Simulation summary

rhombohedral ordered In₀.₅Al₀.₅As₀.₇₅Sb₀.₂₅ [R3m, No. 160], uniaxially strained by +3% along [1-100] by PET-OMat-S (machine-learned potential) => lowest zone-centre optic mode frequency (negative when imaginary) 21.04 cm^-1